- trigonal Ta₃PoI₇ in P3m1: r2SCAN shifted to the HSE06 gap + spin-orbit coupling refractive index for 589 nm light polarised normal to the c axis 3.26, RI at 589 nm (along c) 2.84
- monoclinic Ce₃NCl₃ in P2₁/m: r2SCAN NN Ce–N separation 2.44 Å, NN Ce–Cl separation 2.83 Å
- trigonal Mg₂ZrRh₃ in P-3m1: r2SCAN average Bader volume per Mg atom 5.2 Å3, average Bader volume per Zr atom 12.8 Å3, average Bader volume per Rh atom 23.6 Å3
- monoclinic NbOBr₂ in C2: r2SCAN+rVV10 shifted to the HSE06 gap computed optical absorption onset relative to E_g 0.33 eV, direct absorption edge (α = 10 μm⁻¹) 3.28 eV, 589 nm absorption coefficient due to k-conserving transitions 0.98 per μm, ideal PCE at 0.5 μm absorber thickness (direct transitions only) 12.2 %
- La2Au4InSn3 in P-4m2: r2SCAN EFG tensor eigenvalue V_zz for La 4.48 ×10²¹ V/m², η_Q(La) 0.44, modulus of the lanthanum nuclear quadrupole coupling e²Qq/h 22.3 MHz, frequency of the uppermost La NQR line 4.68 MHz, EFG tensor eigenvalue V_zz for In -9.71 ×10²¹ V/m², η_Q(In) 0.00
- YScIrO6 in P-31c: r2SCAN electron density-of-states effective mass 1.3 mₑ, N_c at 300 K 3.7e+19 per cm³, separation between the lowest conduction band and the next one of the same spin 0.18 eV, valence-band hole effective mass 3.8 mₑ, valence band DOS mass 3.5 mₑ, hole effective density of states (Nv) at 300 K 1.7e+20 per cm³
- PdAl6Si2 in P-62m: r2SCAN σ_abs/V for a small spherical nanoparticle in water at λ = 400–700 nm 6.3 μm²/μm³, σ_abs/V for a small spherical nanoparticle in water at λ = 700–1350 nm 2.8 μm²/μm³
- Zr2Ni3Al5 in Cmc21: r2SCAN R at λ = 450 nm 46 %, R at λ = 550 nm 51 %, R at λ = 633 nm 54 %, R at λ = 650 nm 54 %
- Mn4NiPt5 in Pmmm: r2SCAN mean Bader effective charge Q_B of Mn 0.97 e, mean Bader effective charge Q_B of Ni 0.37 e, mean Bader effective charge Q_B of Pt -0.85 e
- rhombohedral YAg₃Se₃ in R-3: r2SCAN conduction-band effective mass parallel to the ab plane 0.21 mₑ, electron effective mass along c 0.14 mₑ
- trigonal CeNdGeCl₂ in P3m1: r2SCAN+rVV10 atomic volume 28.5 Å³ per atom
- monoclinic CaY₅ in Cm: r2SCAN C44 23.0 GPa, C55 26.2 GPa, C66 24.8 GPa, C15 -0.8 GPa, C25 6.0 GPa, C35 3.6 GPa